Calculated properties

r2SCAN+rVV10 gives wurtzite-type BeO with magnesium substituted on 16.7% of the cation sites (zero pressure, one Be40Mg8O48 SQS) a mean wurtzite internal parameter u of 0.3817.